Simulation summary

RbTlGeSe3 [C2/m]
functional: r²SCAN+rVV10
Rb 4p orbital occupancy per atom: 6.0
barycentre of the filled part of the Rb 4p band referenced to the valence band edge E_v: -10.52 eV
Tl 6s orbital occupancy per atom: 1.9
barycentre of the filled part of the Tl 6s band referenced to the valence band edge E_v: -4.13 eV
Tl 6p orbital occupancy per atom: 1.0
Ge 4s orbital occupancy per atom: 1.3

K3Ac2NpS6 [C2/m]
functional: r²SCAN+rVV10
K 3p orbital occupancy per atom: 6.0
barycentre of the filled part of the K 3p band referenced to the valence band edge E_v: -14.01 eV
Ac 6d orbital occupancy per atom: 1.8
Ac 5f orbital occupancy per atom: 0.5
barycentre of the filled part of the Ac 5f band referenced to the valence band edge E_v: -3.02 eV
Np 6d orbital occupancy per atom: 1.8

K2Tl(CO3)2 [C2/m]
functional: r²SCAN
C 2p orbital occupancy per atom: 1.4
occupied C 2p band centre relative to E_F: -6.57 eV
O 2p orbital occupancy per atom: 4.8
occupied O 2p band centre relative to E_F: -3.77 eV

ScInVCl6 [P-31c]
functional: r²SCAN+U+rVV10
Cl 3p orbital occupancy per atom: 5.5
barycentre of the filled part of the Cl 3p band referenced to the valence band edge E_v: -3.70 eV